crystal; symmetry; system; theory; atomic volume [Å3/atom]
Co1 Ge4 Ni2 Pd1; Pm; +0.75% strain applied along the [100] axis; PET-OMat-S (machine-learned potential); 14.3